bare TiN(100) versus amorphous SiO2 with 4.1 OH per nm², initial uptake of HfCl4 after the inhibitor aniline (100 Pa; a layer with a one-molecule gap in each cell wherever it stays), precursor at 10 Pa
functional: transition-state theory on rev-vdW-DF2//r²SCAN+rVV10 (no better than guessing on published processes)
remark: this method missed its lab check on sticking probabilities; first steps on ideal surfaces, not a film's selectivity; one patch of a glass that a learned potential made; the slab has a lower form; this approach missed its lab check on selectivity; uptake on TiN(100) is rough
orders of magnitude in uptake-rate ratio, TiN(100) over SiO2, at 150 °C: -4.9
orders of magnitude in uptake-rate ratio, TiN(100) over SiO2, at 250 °C: -4.2
orders of magnitude in uptake-rate ratio, TiN(100) over SiO2, at 350 °C: -3.4

α-trisilicon tetranitride (P31c), hydrogen at an interstitial site
functional: DFT (r2SCAN)
nearest-neighbour H–N distance, charge state +1: 1.04 Å

a-HfO2 with 6.7 F/nm², reaction MoF6 → MoF5* + F* (with one of the surface's O pulled off it and onto the Mo in the product's settled form), 1.19 nm² cell
functional: HSE06-D3(BJ)//r²SCAN+rVV10
remark: r2SCAN+rVV10 missed its lab check on barriers; one patch of a glass that a learned potential made; the slab has a lower form
transition-state energy referenced to the reactants at infinite separation: -1.42 eV

N on O's site in amorphous InGaZnO4 (cooled at 270 K/ps), charge 0, with N bonded to Ga at 1.91 Å, Ga at 1.93 Å, Zn at 2.19 Å, In at 2.21 Å
functional: DFT (r2SCAN)
remark: a learned potential made the glass
net charge on that N (Bader partitioning): -1.24 e

slab model of the monoclinic ZrO2 (-111) surface (P21/c, free-standing, 4 cation layers), bare
functional: r²SCAN+rVV10
remark: not checked against measurements
distance between cation planes 1 and 2, counting inward from the surface (average of top and bottom faces): 3.178 Å
distance between cation planes 2 and 3, counting inward from the surface (average of top and bottom faces): 3.169 Å

Si2N2O (Cmc21), Zn on Si's site, charge -1, spin 1/2, about C1 symmetry, nucleus: N with 2 Si at 1.73 Å and 1 Zn at 2.03 Å, with the most spin
functional: hybrid DFT (HSE06)
principal component of A(¹⁴N) with the smallest absolute value: -11.4 MHz
¹⁴N HFC principal value Aii (second largest in magnitude): -12.0 MHz
¹⁴N hyperfine A-tensor eigenvalue with the largest absolute value: 99.4 MHz
core spin-polarisation contribution to the ¹⁴N Fermi contact term: -36.6 MHz

native oxide of molybdenum, modeled as amorphous MoO3 with 4.1 OH per nm², reaction O-[C6H11]* + MoO2Cl2 → O-MoO2Cl* + [C6H11]Cl at a full inhibitor layer of 3-hexyne (bound by hexyne + H* → C6H11*; 2.7 per nm²), less one molecule per cell,, 1.46 nm² cell
functional: r²SCAN+rVV10
remark: an unconfirmed saddle; one patch of a glass that a learned potential made
reacting C-Cl distance at the transition state: 1.76 Å
reacting Mo-O distance at the transition state: 2.29 Å
reacting C-O distance at the transition state: 1.90 Å
reacting Mo-Cl distance at the transition state: 3.00 Å

CoI2 adsorbed on Co/Si-terminated CoSi(100)
functional: optB88-vdW//rev-vdW-DF2
remark: the same calculation in rev-vdW-DF2 missed its lab check
adsorption energy ΔE_ads (exothermic negative): -4.35 eV
energy of formation from Co(s), HI(g) and H2(g): -3.48 eV

Si (elemental silicon), zinc at a substitutional site adjacent to lithium at an interstitial site, in its lowest form at each charge
functional: DD-r²SCAN
lowest principal elastic dipole moment at charge 0 (positive sign: defect expands the lattice): -0.4 eV
second-largest principal component of the elastic dipole tensor for charge state 0 (positive if the defect expands the lattice): 6.5 eV
P1 in the 0 charge state (elastic dipole principal values ordered P1 ≥ P2 ≥ P3, positive for dilatation of the crystal): 7.8 eV

BN adsorbed on Mo(110)
functional: optB88-vdW//rev-vdW-DF2
remark: the same calculation in rev-vdW-DF2 missed its lab check
energy of formation from BH3(g), NH3(g) and H2(g): -2.34 eV

short-circuited thin-film capacitor of (001)-oriented P4mm PbTiO3 contacted by the RuO2 planes of two SrRuO3(001) electrodes, 25 cation planes thick, ending in PbO, cubic perovskite SrRuO3 strained to fit the film, abrupt single-domain model
functional: PBEsol with a finer k-mesh on r²SCAN+rVV10 geometries
remark: the same calculation in r2SCAN+rVV10 missed its lab check; carriers spilled into the film in r2SCAN+rVV10, so barriers and fields reflect a pinned band edge, not the interface; includes any change in the interface's bonding
electron barrier with polarization pointing away from the electrode minus that with it pointing toward the electrode: 1.11 eV

the first intermediate in the aqueous cleavage of the Si-N bond of Si(NH2)2(OH)-NHSiH3 (a cluster model of silicon nitride) by NH3, 3 further explicit waters, etchant at 1 mol/L, associative path; at this point: adduct
functional: B3LYP-D4/C-PCM
Si(central)–N(leaving) bond length: 1.744 Å